Simulation summary

| formula | space group | method | volume [Å³ per atom] |
|---|---|---|---|
| BeCu<sub>2</sub> | I4/mmm | r²SCAN | 10 |